Calculated properties

r²SCAN+rVV10 predicts that the (101) surface of orthorhombic Sb2Se3 (Pnma) (ending in Se over Se) has a surface energy of 0.21 J/m2.

r²SCAN+rVV10 gives AuAsS (Pca21, orthorhombic) a volume of 21.9 Å³/atom.

r²SCAN with HSE06 band edges predicts that the copper vacancy (VCu) in orthorhombic copper cadmium germanium sulfide has a transition level above valence band (0/-1) of 0.09 eV and a transition level below conduction band (0/-1) of 1.59 eV.

r²SCAN predicts that a vacancy–scandium defect pair (VGa–ScGa) in gallium mononitride (remark: Sc_Ga–v_Ga can rearrange into a lower defect) has a binding energy (positive if they attract) (Sc_Ga(0) + v_Ga(+1) → Sc_Ga–v_Ga(+1)) of -0.08 eV, a binding energy (positive if they attract) (Sc_Ga(0) + v_Ga(0) → Sc_Ga–v_Ga(0)) of 0.03 eV, a binding energy (positive if they attract) (Sc_Ga(0) + v_Ga(-1) → Sc_Ga–v_Ga(-1)) of 0.16 eV, a binding energy (positive if they attract) (Sc_Ga(0) + v_Ga(-2) → Sc_Ga–v_Ga(-2)) of 0.20 eV and a binding energy (positive if they attract) (Sc_Ga(0) + v_Ga(-3) → Sc_Ga–v_Ga(-3)) of 0.24 eV.

r²SCAN+U gives MnTi4(PO4)6 (R-3, rhombohedral) a nearest neighbours (P–O) of 1.51 Å, a nearest neighbours (Ti–O) of 1.87 Å and a nearest neighbours (Mn–O) of 2.24 Å.

r²SCAN predicts that a random alloy of Sc0.938In0.062N (Fm-3m) has a volume of 11.4 Å³/atom.

HSE06 gives diffusion of interstitial chromium in tetragonal tin(II) oxide (P4/nmm, tetragonal) (singly positive, unpaired electrons: 3) (remark: If the spin changes on the way, to 5 unpaired electrons, the barrier in r2SCAN could be as low as 1.24 eV; If the spin changes on the way, to 5 unpaired electrons, the barrier in HSE06 could be as low as 1.06 eV) a migration barrier (within the (0 0 1) plane) of 1.79 eV.

HSE06 gives a sulfur substitutional on oxygen (SO) in α-zinc metaphosphate (site (0.12, 0.07, 0.66), multiplicity 8, Wyckoff letter f) a transition level above valence band (+2/0) of 1.58 eV and a transition level below conduction band (+2/0) of 5.50 eV.

r²SCAN gives Ca2CuFeO3Se (P4/nmm, tetragonal) a net moment of 0.00 μB/atom.

r²SCAN with HSE06 band edges predicts that Zr vacancy in CaY2ZrO6 (R3) (in the growth that favours it most) has a formation energy with Fermi level at valence band top (charge -3) of 12.71 eV and a formation energy with Fermi level at valence band top (charge -4) of 15.22 eV.

r²SCAN predicts that the neutral barium vacancy (VBa) in Ba3B6O11F2 (P21, monoclinic) (Wyckoff 2a, (x, y, z) = (0.44, 0.15, 0.96), Ba-rich chemical potentials) has a defect formation energy of 10.92 eV.

r²SCAN predicts that half-Heusler YPdSb (110) (terminated by YPdSb over YPdSb, from the bulk band edges) has an ionization energy of 3.63 eV.

r²SCAN+U predicts that BaV3O8 (100) (P21/m, monoclinic) (terminated by 2 O over O) has a surface energy of 0.69 J/m2.

r²SCAN with HSE06 band edges gives the selenium self-interstitial (Se_i) in LiTbSe2 (R-3m, rhombohedral) (Δμ at the growth limit of lowest defect ΔH_f) (remark: further charges may be stable) a formation energy with Fermi level in mid gap of 1.65 eV.

r²SCAN with HSE06 band edges gives Si vacancy in MgCdSi2As4 (I-4) (site 2d at 0 0.5 0.75) (remark: further charges may be stable) an emission width at 300 K (electron capture at charge +1) of 0.39 eV.

r²SCAN+rVV10 gives MnPt3Se8 (0001) (R-3m, rhombohedral) (terminated by 4 Se over MnPt3) a surface energy of 0.17 J/m2.

r²SCAN+U predicts that the (10-14) surface of rhombohedral FeF3 (R-3c) (ending in F over FeF) has a filled surface states above valence top of 1.08 eV and a tensile surface stress averaged over directions of -0.2 N/m.

r²SCAN predicts that ErB2C2 (100) (P4/mbm, tetragonal) (terminated by half a plane of Er over B) has a surface energy of 2.39 J/m2.

r²SCAN gives Ga on Al's site next to Mg on Al's site in α-Al2O3 (R-3c) (remark: some electrons of Ga_Al–Mg_Al(-3) may be the host's own) a transition level above valence band (-1/-3) of 7.10 eV.

r²SCAN+U predicts that the (111) surface of InMoO4 (Cmmm) (ending in O over O and InMo) has a moment within spheres of topmost atoms (Mo) of 0.45 μB.

r²SCAN+rVV10 with HSE06 band edges predicts that S vacancy in Mg2Cd3TeS4 (I-4m2) (site 4f at 0 0.5 0.64, in the growth that favours it most) (remark: further charges may be stable) has a formation energy with Fermi level in mid gap of 1.90 eV.

HSE06 predicts that the (012) surface of BaC2O4 (P-1) (ending in 2 O over O, from the bulk band edges) has an electron affinity of 2.50 eV.

r²SCAN gives EuMn2As2 (10-12) (P-3m1, trigonal) (terminated by half a plane of Eu over Mn) a mean surface energy of 0.89 J/m² and a mean tensile surface stress averaged over directions of 0.0 N/m.

r²SCAN gives the Bi–Sb antisite pair in Ba4BiSbO8 (Cmmm, orthorhombic) (charge: 0) (remark: Another defect let the crystal relax to a form that is 3 meV per atom lower, so the crystal is unstable at 0 K) an energy to exchange two nearby atoms of 1.18 eV.

r²SCAN predicts that the (101) surface of witherite (barium carbonate) (Pnma, orthorhombic) (terminated by 2 O over BaC) has a surface energy of 0.44 J/m2.

HSE06 predicts that the magnesium vacancy (VMg) in chalcopyrite MgSnAs2 (I-42d, tetragonal) (remark: further charges may be stable) has a transition level above valence band (-1/-2) of 0.64 eV and a transition level below conduction band (-1/-2) of 0.66 eV.

r²SCAN predicts that BaIn4 (001) (I4/mmm, tetragonal) (terminated by half a plane of Ba over In) has a surface energy of 0.68 J/m2.

r²SCAN gives a vacancy–fluorine defect pair (VO–FO) in rutile tin(IV) oxide a transition level above valence band (+3/+1) of 1.04 eV.

r²SCAN+rVV10 with HSE06 band edges gives a calcium substitutional on rubidium (CaRb) in rock-salt rubidium hydride a transition level above valence band (+1/0) of 3.77 eV and a transition level below conduction band (+1/0) of 0.13 eV.

HSE06 gives a zirconium–zirconium defect pair (ZrHf–ZrHf) in polar orthorhombic hafnium(IV) oxide (Pca21, orthorhombic) a transition level above valence band (0/-1) of 5.53 eV and a transition level below conduction band (0/-1) of 0.56 eV.

r²SCAN with HSE06 band edges predicts that Co on Sn's site in Cu2CdSnSe2S2 (Fmm2) (in the growth that favours it most) has a formation energy with Fermi level in mid gap of 1.07 eV.

r²SCAN predicts that a dilute solid solution of barium in antiperovskite manganese copper nitride (Pm-3m, cubic) (remark: it replaces Mn; with a chemical potential of -0.18 eV for the replaced atom) has a heat of solution from its element of 4.20 eV.